Simulation summary

a free-standing (010) film of 6 cation layers cut from polar orthorhombic (Pca21) Hf0.5Zr0.5O2, polar axis c, Hf and Zr in alternate planes, with 3 H2O taken up on each face per 27 Å² cell; r2SCAN+rVV10 (remark: not checked against measurements; some molecules are loosely bound and turn easily; sensitive to the arrangement of H); absolute value of the vacuum-level discontinuity across the film: 0.06 eV